Rb$_{4}$Hg$_{2}$O in C2/m, (110)-oriented surface, film thickness 8.2 Å | DFT-LDA (remark: doubtful: it includes the strain energy of another functional's geometry) | E$_{surf}$: 0.21 J/m2
Y$_{2}$Pd$_{2}$In in P4/mbm | r2SCAN meta-GGA | cell length a: 7.743 Å | c lattice constant: 3.665 Å
YScAgCu in P4mm, Cd substituting for Cu, 1 in 8 | rVV10 | density of states N(E) averaged over approximately E$_{F}$ ± 0.4 eV: 0.923 states/eV per atom
ordered AlP$_{0.4}$As$_{0.2}$Sb$_{0.4}$ in Imm2 | PBEsol+D3 | computed smallest valence-to-conduction band gap at the same k-point: 0.662 eV
SrCuSn$_{2}$, (001)-oriented film, approximately 9 Å thick, with Pb on the outermost Sn sites | optPBE-vdW | WF: 3.97 eV
NpPd$_{2}$Si$_{2}$ in I4/mmm, (100)-oriented surface, film thickness 4.0 Å | r2SCAN meta-GGA (remark: not the ground state) | density of states N(E) averaged over approximately E$_{F}$ ± 0.2 eV: 0.754 states/eV per atom | DOS spin polarization near E$_{F}$: 6.31 % | largest single-site spin moment (m$_{max}$): 3.979 μ_B
ordered CdS$_{0.5}$Te$_{0.5}$ in Pmn2$_{1}$, neutral Cu$_\text{i}$ center, pure-element reservoirs, 32-atom supercell | r2SCAN meta-GGA | defect formation energy: 2.00 eV
SrScCuTe3 in P21/m, neutral Sr vacancy, 24-atom cell, from the pure elements | HSE06 hybrid DFT (remark: doubtful: it includes the strain energy of another functional's geometry) | defect formation energy: 4.78 eV
Be1 Hg3 Te5 Zn1 in Pm, no. 6 | HSE06 hybrid DFT (remark: doubtful: it includes the strain energy of another functional's geometry) | mixing energy relative to BeZn$_{4}$Te$_{5}$ and BeHg$_{4}$Te$_{5}$ in the R3m structure: 4.106 meV atom⁻¹
Rh$_{4}$Co in I4/m, (110)-oriented surface, film thickness 4.2 Å | PBEsol+SOC (remark: doubtful: it includes the strain energy of another functional's geometry) | E$_{surf}$: 3.03 J/m2
Sr$_{2}$BiSbO$_{2}$Te$_{3}$ in Cm | DFT (PBEsol) | E$_{form}$: -1.40 eV atom⁻¹
BiSbTe3 in P21/m, sheet, 2 layers | r2SCAN+D3(BJ) | avg. NN distance r$_{NN}$: 3.016 Å | out-of-plane distance between the outermost atoms: 17.93 Å | average interlayer distance d: 10.46 Å